r²SCAN+U predicts that CrGeO6Rh (space group P4_2nm) has an E_f of -1.65 eV per atom.
DFT (r2SCAN) gives BiIrO4 (space group C2/c) an E_f of -1.03 eV per atom.
r²SCAN+rVV10 predicts that double perovskite Cl6Cs2LiLu has an E_f of -2.52 eV per atom.
r²SCAN+rVV10 gives Al2BaS4 (space group Cccm) an E_f of -1.74 eV per atom.
r²SCAN+rVV10 predicts that In2S5Te (space group P1) has an E_f of -0.37 eV per atom.
r²SCAN+U gives Al2O9V4 (space group C2/c) an E_f of -2.78 eV per atom.
r²SCAN+U gives MnO8Se2Zn (space group I-4m2) an E_f of -1.13 eV per atom.
r²SCAN+U predicts that CuFe2O10P2 (space group P2_1/c) has an E_f of -1.77 eV per atom.
DFT (r2SCAN) gives BeGe2N4Zn (space group I-4) an E_f of -0.51 eV per atom.
DFT (r2SCAN) gives AlCrS4Zn (space group Imma) an E_f of -1.14 eV per atom.
DFT (r2SCAN) predicts that Cu2Se3SiTeZn (space group Cm) has an E_f of -0.41 eV per atom.
r²SCAN+rVV10 gives CoCrS2 (space group P-4m2) an E_f of -0.61 eV per atom.
DFT (r2SCAN) predicts that Cu2GeS3TeZn (space group Cm) has an E_f of -0.44 eV per atom.
DFT (r2SCAN) predicts that H6RuYb2 (space group Fm-3m) has an E_f of -0.69 eV per atom.
DFT (r2SCAN) predicts that Ba4NaO12Sb3 (space group Im-3m) has an E_f of -2.37 eV per atom.
DFT (r2SCAN) predicts that C3HfTa2 (space group Immm) has an E_f of -0.85 eV per atom.
r²SCAN+U predicts that Ba4CaMn2MoO12 (space group R3m) has an E_f of -2.72 eV per atom.
DFT (r2SCAN) predicts that CuO3Ta (space group C2/m) has an E_f of -2.28 eV per atom.
r²SCAN+rVV10 predicts that Pd(SO4)2 (space group C2/m) has an E_f of -1.05 eV per atom.
DFT (r2SCAN) gives AlO3Rb3 (space group C2/m) an E_f of -2.11 eV per atom.
r²SCAN+rVV10 predicts that Hg3AsS4Cl (space group P63mc) has an E_f of -0.34 eV per atom.
DFT (r2SCAN) predicts that Ca4Ti3O10 (space group I4/mmm) has an E_f of -3.37 eV per atom. In experiments on Ca4Ti3O10 (Pbca), the formation enthalpy is -5664.7 kJ/mol, or -3.4536 eV/atom (298 K).
r²SCAN+rVV10 predicts that KTe2Y (space group R-3m) has an E_f of -1.67 eV per atom.
r²SCAN+rVV10 gives BiFO2Zn (space group P4mm) an E_f of -1.84 eV per atom.
DFT (r2SCAN) gives Ge4Ni3Pa2Zn (space group P-4m2) an E_f of -0.53 eV per atom.
DFT (r2SCAN) gives cubic F10KY3 an E_f of -4.30 eV per atom.
r²SCAN+U predicts that BCr3O6 (space group Pnma) has an E_f of -2.44 eV per atom.
DFT (r2SCAN) predicts that CuF4Pd (space group P2_1/c) has an E_f of -1.56 eV per atom.
DFT (r2SCAN) predicts that GeO6SrTe (space group P-31c) has an E_f of -1.97 eV per atom.
DFT (r2SCAN) gives Cr2La3N6 (space group I4/mmm) an E_f of -1.19 eV per atom.
r²SCAN+U predicts that inverse spinel Fe2NiO4 (space group Imma) has an E_f of -1.60 eV per atom. In the lab, Fe2NiO4 (trevorite, Fd-3m) shows a formation enthalpy of -258.1 kcal/mol.
DFT (r2SCAN) gives La2O2S3Sn (space group Pnma) an E_f of -2.37 eV per atom.